1. Ir(CH2CHCH2)(CO)3 adsorbed on the Ir(211) surface precovered with 7.7 × 10^14 O atoms/cm², lateral cell area: 1.82 nm²: rev-vdW-DF2 (remark: an adsorbed state may be short-lived; it may split as it lands) shortest Ir-Ir bond length at the adsorbate/surface interface 2.72 Å, smallest bond length between C of the adsorbate and Ir of the surface 1.98 Å, longest intra-adsorbate C-C bond length 1.48 Å, largest Ir-C bond length inside the adsorbate 2.20 Å, largest C-O bond length inside the adsorbate 1.18 Å